First-principles data

* monoclinic KLaP2S6 (space group P21/c, no. 14): r2SCAN+rVV10 computed Kane parameter Ep for the transition across the lowest direct bandgap 0.08 eV
* ZrMo6S8 (space group P-1): r2SCAN meta-GGA computed Kane parameter Ep for the transition across the lowest direct bandgap 0.08 eV
* α-Si3N4 (space group P31c), gap: HSE06, wavelength: 589, thickness: 500: r2SCAN meta-GGA computed Kane parameter Ep for the transition across the lowest direct bandgap 0.03 eV
* monoclinic ZrO2 (space group P21/c, no. 14): r2SCAN meta-GGA computed Kane parameter Ep for the transition across the lowest direct bandgap 0.54 eV
* tetragonal LaZn2NbN4 (space group I-42m, no. 121): r2SCAN meta-GGA computed Kane parameter Ep for the transition across the lowest direct bandgap 0.34 eV
* triclinic ordered Hf0.875Zr0.125O2 (space group P1, no. 1): r2SCAN meta-GGA computed Kane parameter Ep for the transition across the lowest direct bandgap 0.00 eV
* trigonal Ga2SnSe3 (space group P3m1, no. 156): r2SCAN+rVV10 computed Kane parameter Ep for the transition across the lowest direct bandgap 2.39 eV
* hexagonal TiBr2 (space group P63/mmc, no. 194): r2SCAN meta-GGA computed Kane parameter Ep for the transition across the lowest direct bandgap 1.15 eV, computed offset of the absorption edge above Eg 0.35 eV
* SrAcGaTiO6 (space group F-43m), gap: own, wavelength: 266, thickness: 500: r2SCAN meta-GGA computed Kane parameter Ep for the transition across the lowest direct bandgap 0.00 eV
* TlInGaI3 (space group P21/m), gap: HSE06, wavelength: 589, thickness: 500: r2SCAN meta-GGA computed Kane parameter Ep for the transition across the lowest direct bandgap 1.37 eV
* monoclinic Ba2ZrO3(TeO3) (space group Cm, no. 8): r2SCAN meta-GGA computed Kane parameter Ep for the transition across the lowest direct bandgap 1.91 eV
* MnTiO3 (space group Pnma): r2SCAN+U computed Kane parameter Ep for the transition across the lowest direct bandgap 0.41 eV, computed offset of the absorption edge above Eg 0.12 eV, Δn at 589 nm 0.089, n at 589 nm 2.90 [experiment: MnTiO3 (pyrophanite): refractive index 2.48 (at 589 nm, anisotropic crystal); MnTiO3 (pyrophanite, R-3): size of the birefringence 0.27 (at 589 nm)]